compound & space group & measured & functional & remark & result \\
\hline
HgBiOS & C2/m & - & r2SCAN+D4 & - & magnetic moment 0.00 μB/atom \\
MnReHf$_{2}$ & Fm$\bar{3}$m & - & PBEsol & - & heat of formation -0.18 eV/atom \\
TiGe$_{3}$ & Cmcm & - & r²SCAN & - & average volume per atom 16.8 A^3/atom \\
ReCeB$_{4}$ & Pbam & - & r²SCAN & - & ρ 9.58 g/cm3; decomposition energy ΔE$_{d}$ (compound minus competing phases) -19 meV atom⁻¹; cohesive energy (E$_{coh}$) 6.66 eV/atom; N(E$_{F}$) 0.32 per eV per atom \\
Na$_{2}$MnSO$_{4}$F$_{2}$ & P$\bar{1}$ & - & r²SCAN & - & largest site-resolved magnetic moment 4.17 μ_B; saturation magnetisation μ_0M_s 0.00 T; FM stabilisation energy against the most favourable competing order -10 meV per magnetic atom \\
Ba(OH)Cl·2H2O & P4/nmm & - & PBE & - & magnetic moment 0.00 μB/atom \\
CrRbF$_{4}$ & P4/mbm & - & r2SCAN+U+rVV10 & - & heat of formation -3.11 eV/atom \\
Ti$_{4}$KAs$_{5}$ & P$\bar{6}$m2 & - & PBEsol & - & average volume per atom 19.1 A^3/atom \\
Pd5Sn3 & Cmcm & - & PBE & - & heat of formation -0.52 eV/atom \\
MnBi$_{2}$O$_{6}$ & P$\bar{3}$1m & - & r2SCAN+rVV10 & - & average volume per atom 12.4 A^3/atom \\
CuPt3O4 & Pm-3n & - & r²SCAN & the magnetic order is undecided & magnetic moment 0.02 μB/atom \\
GeO$_{2}$ (germanium(IV) oxide) & P$\bar{3}$m1 & GeO2 (amorphous): density = 3.64 g/cm³; GeO2 (phase not stated): cohesive energy = 340.9 kcal/mol (atomization energy per formula unit) & r²SCAN & - & ρ 5.06 g/cm3; cohesive energy (E$_{coh}$) 4.83 eV/atom \\